{"compound": "gas-phase dissociative ionization e⁻ + Si(OH)(OMe)2 → Si(OMe)2 + OH⁺ + 2 e⁻", "method": "CCSD(T)//ωB97X-D3(BJ)", "remark": "not checked against measurements", "Eth (thermochemical, 0 K) [eV]": 16.29}
{"compound": "decomposition of surface-bound BHF to surface-bound BH and fluorine adatom on Mo(110)", "method": "r²SCAN+rVV10//rev-vdW-DF2", "remark": "not checked against measurements", "ΔrE for separately adsorbed species [eV]": -0.01}
{"compound": "(CH₃)₃CNH₂(ad) on a Ru(0001) slab preloaded with 2.5 acac ligands per nm²", "system": "1.59 nm² cell, acac: acetylacetonate", "method": "rev-vdW-DF2", "q_ads (Bader) [e]": 0.15, "Δφ on adsorption [eV]": -0.28, "harmonic ν_max of the adsorbate [cm^-1]": 3376}
{"compound": "CsCl-type PdAl", "method": "r²SCAN", "remark": "not checked against measurements", "open-sheet share of the Fermi surface area [%]": 88, "contribution of closed hole sheets to the total Fermi surface area [%]": 12}
{"compound": "gas-phase ion-pair dissociation e⁻ + ReO₃F → ReO₃⁺ + F⁻ + e⁻", "method": "ωB97M-V//ωB97X-D3(BJ)", "remark": "not checked against measurements", "Eth (thermochemical, 0 K) [eV]": 12.76}
{"compound": "monoclinic ZrO2", "space_group": "P21/c", "system": "La on Zr's site, charge +1, spin 1, about C1 symmetry, nucleus: Zr with 7 O at 2.03 to 2.33 Å, 3.96 Å from the atom with the most spin", "method": "PBEsol on HSE06 geometries", "remark": "a lower, rearranged state exists; the isotropic part lacks core polarization", "b(⁹¹Zr) (axial hf coupling, A∥ = a + 2b) [MHz]": -2.25}
{"compound": "the reaction CH3CH(C)NCHC* + O* → CH3C(C)NCHC* + OH* on Ni(111)", "method": "r²SCAN+rVV10//rev-vdW-DF2", "remark": "the same calculation in rev-vdW-DF2 missed its lab check", "Ea relative to separately adsorbed reactants [eV]": 0.78}
{"compound": "Al₄Ca", "space_group": "I4/mmm, #139", "system": "N in an interstitial position", "method": "PBEsol + defect scattering theory", "remark": "not checked against measurements", "average residual resistivity per at.% over crystal directions, dilute limit [μΩ cm per at.%]": 27.6}
{"compound": "a-Si₃N₄ surface at coverages of 4.3 nm⁻² for NH₂ and 4.3 nm⁻² for NH", "system": "surface Si atom (bonded to 4 N, and to N of the adsorbate; 1.7 Å below the adsorbate-free surface's top heavy atom) beside intact adsorbed HNMe2, surface concentration Γ = 0.86 nm⁻²", "method": "HSE06 ΔSCF on r²SCAN+rVV10 geometries", "remark": "its lab check passed, but had no case like this; one small patch, and a learned potential made the glass; the surface is metastable, as it has a lower form", "Si 2p3/2 core-level binding energy (CLBE, from the surface's pre-adsorption vacuum level, aligned to one measured peak) [eV]": 105.46, "Si 2p3/2 relative binding energy (substrate line set to zero) [eV]": 0.19}
{"compound": "a Si dangling bond (backed by two O and one Ge) near the interface of SiO2 on Ge(001)", "system": "1.1 Å into the amorphous SiO2 from interface 2, total charge +1, reaction: Si-H + H in a bond of the channel → bare Si + H2", "method": "r²SCAN + transition-state theory with a kT/h prefactor", "remark": "one path at one site in one model; the bonds that change differ from those named; more than one step, with one saddle converged; the same calculation in HSE06 missed its lab check", "log10 of the zero-point-energy-corrected forward reaction frequency in Hz (s⁻¹) at 125 °C": -8.6, "log10 of the zero-point-energy-corrected forward reaction frequency in Hz (s⁻¹) at 400 °C": 0.4, "log10(k_rev/s⁻¹) with zero-point energy correction at 125 °C": -15.2, "log10(k_rev/s⁻¹) with zero-point energy correction at 400 °C": -3.5}
{"compound": "SiCl₃CH₃* dissociation to CH₃* and SiCl₃* on the Si termination of ZrSi₂(021) (c < a < b setting)", "method": "optB88-vdW//rev-vdW-DF2", "remark": "not checked against measurements", "ΔrE for separately adsorbed species [eV]": -1.02}
{"compound": "transition state of the gas-phase ligand exchange CoCp2 + AlCl3 → CoCpCl + AlCpCl2", "system": "doublet path, step 1 of 2", "method": "ωB97X-D3(BJ)", "remark": "spin-contaminated", "Co–C separation for the bond that undergoes scission in the reaction [angstrom]": 2.07, "Co-C MBO (bond broken on reaction)": 1.42, "Al–Cl separation for the bond that undergoes scission in the reaction [angstrom]": 2.15, "Al-Cl MBO (bond broken on reaction)": 0.98, "distance between the Co and Cl atoms that become bonded in the reaction [angstrom]": 2.94, "cobalt-chlorine bond order from Mayer analysis for the bond that the reaction forms": 0.18}
{"compound": "Zr₆CuBi₂", "space_group": "P6̄2m, #189", "system": "after r2SCAN structural relaxation", "method": "LAK", "ρ₀λ product along a (constant mean free path approximation) [×10⁻¹⁶ Ω m²]": 54.6, "ρλ along the c axis at constant λ [×10⁻¹⁶ Ω m²]": 8.70, "product of bulk resistivity and electron mean free path ρ0λ (constant λ, conductivity averaged over directions) [×10⁻¹⁶ Ω m²]": 19.8}
{"compound": "splitting of SiF₂CH₃* into co-products CH₃* and SiF₂* on the (111) face of iridium", "method": "harmonic transition-state theory on r²SCAN+rVV10//rev-vdW-DF2", "remark": "the same calculation in rev-vdW-DF2 missed its lab check on barriers", "log10 kf(200 °C) in s⁻¹": 9.0, "log10 kf(300 °C) in s⁻¹": 9.5, "log10 kf(400 °C) in s⁻¹": 9.9, "log10 of the reverse rate constant in s⁻¹ at 300 °C, per site at unit coverages": 6.0}
{"compound": "diamond-cubic Si (Fd-3m) with 3.12% of its atoms replaced by Ge (1.5×10²¹ cm⁻³)", "system": "periodic dopants in the neutral charge state, lattice vectors of the r2SCAN-relaxed undoped host, spin-orbit effects omitted", "method": "r²SCAN", "remark": "not checked against measurements", "number of mobile carriers per dopant in the bands of the host": 0.00}
{"compound": "α-AlF3(01-12) with one added AlF3 unit", "system": "reaction Al(NMe2)2* + F* → AlF(NMe2)2(g) at the added Al atom (originally bonded to 5 F), 1.92 nm² cell", "method": "HSE06-D3(BJ)//r²SCAN+rVV10", "remark": "not checked against measurements", "energy required for desorption of the etch product [eV]": 3.98}
{"compound": "gas-phase dissociative ionization e⁻ + SiHMe3 → SiHMe2 + CH3⁺ + 2 e⁻", "method": "r²SCAN-D4//ωB97X-D3(BJ)", "remark": "not checked against measurements", "Eth (thermochemical, 0 K) [eV]": 13.72}
{"compound": "Si(111) surface whose outermost atoms are each bonded to one terminal H", "system": "ordered monolayer of the alkyne C6H10 (Si-H* + R-C≡CH → Si-CH=CHR*, R = butyl), packing density 5.21 molecules/nm², 2 per supercell", "method": "rev-vdW-DF2", "remark": "this kind of calculation missed its lab check; such tilts were far too large", "average cant angle of the tails, measured from the surface normal [degrees]": 46}
{"compound": "GaAl₇N₈", "space_group": "Cm, #8", "system": "Cr on the Al site, ordered-alloy cell, site 4b, N coordination number 4, mean interatomic distance to these N atoms 1.89 Å", "method": "HSE06", "Cr–N nearest-neighbour bond length for charge +2 [angstrom]": 1.79, "displacement of Cr from the lattice site in charge state +2 [angstrom]": 0.01, "Cr–N nearest-neighbour bond length for charge +1 [angstrom]": 1.85, "displacement of Cr from the lattice site in charge state +1 [angstrom]": 0.03, "Cr–N nearest-neighbour bond length for charge 0 [angstrom]": 1.94, "displacement of Cr from the lattice site in charge state 0 [angstrom]": 0.05}
{"compound": "low-density a-InGaZnO₄ (ρ = 5.24 g/cm³)", "system": "Zn atom (neighbours O at 1.93, 1.93, 1.95 and 2.17 Å; nearest metal Ga at 2.85 Å; 2.53 Å from the defect) at interstitial H (charge +1; as a hydroxyl; nearest metals Ga at 2.5 Å, Zn at 2.5 Å, Zn at 2.9 Å, In at 3.1 Å and In at 3.4 Å)", "method": "HSE06 on r²SCAN geometries", "remark": "such values missed their lab check; a learned potential made the glass", "C_Q (e²qQ/h) of ⁶⁷Zn [MHz]": 26.2, "electric field gradient asymmetry parameter": 0.18}
{"compound": "the gas-phase abstraction Ir(MeCp)(chd) + NH2 → Ir(cyclo[C(CH2)CHCHCHCH])(chd) + NH3", "system": "chd: 1,3-cyclohexadiene", "method": "transition-state theory with Eckart tunneling on ωB97M-V//ωB97X-D3(BJ)", "remark": "not checked against measurements", "decadic logarithm of the fraction of reactive collisions in the infinite-pressure limit at 100 °C": -7.9, "decadic logarithm of the fraction of reactive collisions in the infinite-pressure limit at 200 °C": -7.4, "decadic logarithm of the fraction of reactive collisions in the infinite-pressure limit at 300 °C": -7.0, "decadic logarithm of the fraction of reactive collisions in the infinite-pressure limit at 400 °C": -6.6}
{"compound": "Ge-I", "system": "substitutional Ti impurity, charge q = 0, n_def = 1×10²⁰ cm⁻³", "method": "r²SCAN + T-matrix and Boltzmann transport", "remark": "this method missed its lab check", "average defect scattering rate of 0.5 THz phonons from mass contrast alone [ns⁻¹]": 0.0013, "average defect scattering rate of 1 THz phonons from mass contrast alone [ns⁻¹]": 0.022, "average defect scattering rate of 1.5 THz phonons from mass contrast alone [ns⁻¹]": 0.14, "average defect scattering rate of 2 THz phonons from mass contrast alone [ns⁻¹]": 1.0, "average defect scattering rate of 3 THz phonons from mass contrast alone [ns⁻¹]": 4.7, "average defect scattering rate of 4 THz phonons from mass contrast alone [ns⁻¹]": 3.1}
{"compound": "surface-hydroxylated m-HfO₂(1̄11) (2.3 OH_t and 2.3 OH_br per nm²)", "system": "Zr atom (in Cl3Zr; bonded to 3 Cl, and to 3 O of the surface) of reacted ZrCl4 (split into Cl3Zr (on Hf and O) and Cl (on Hf)), surface concentration Γ = 0.76 nm⁻²", "method": "r²SCAN+rVV10", "remark": "other products may be lower", "minimum Zr–Cl bond length [angstrom]": 2.36, "maximum bond distance r_max(Zr–Cl) [angstrom]": 2.57, "shortest Zr–O bond length to the surface [angstrom]": 2.01, "Zr-O bond length to surface (max) [angstrom]": 2.24, "perpendicular height above the outermost heavy atom of the adsorbate-free substrate [angstrom]": 0.4}
{"compound": "wurtzite GaN with Lu on 16.7% of the cation sites", "system": "stress-free, one quasi-random Ga40Lu8N48 cell", "method": "r²SCAN+rVV10", "remark": "not checked against measurements", "squared thickness-mode coupling factor k_t² [%]": 4.9}